First-principles data

Compound  Space group  System  Method  Remark  Specific surface energy [J/m^2]
KTiS₂ (112̄0)  R3m  film 3.5 angstroms in thickness  r2SCAN+D3(BJ)  doubtful: the cell's symmetry or starting geometry may have kept it from a lower structure  0.43
YCu₃Ga₂ (101̄0)  P6₃/mmc  film 7.1 angstroms in thickness  PBEsol  -  1.66
CoSb2-type IrN₂ (001)  -  film 4.6 angstroms in thickness  MACE-MPA-0 (machine-learned potential)  doubtful  0.57
ZrCu₂Sn (101̄0)  P6₃/mmc  film 7.4 angstroms in thickness  r²SCAN  -  1.80